Calculated properties

## perovskite KZnF3 (Pm-3m), -0.75% uniaxial strain along [001]
PBE results
remark: doubtful
directionally averaged hole effective mass (harmonic mean): 1.169 m0

## CaAl2Si2 (P-3m1)
r²SCAN+rVV10 results
remark: doubtful: it includes the strain energy of another functional's geometry
E_f: -0.4 eV atom⁻¹

## half-Heusler TaFeSb, +3% [110] uniaxial strain
GW (G0W0 from PBE) results
calculated direct band gap: 0.933 eV

## Zn2SeTe (P3m1), -3.6% [0001] uniaxial strain
GLLB-SC results
conduction-band effective mass: 0.13 m0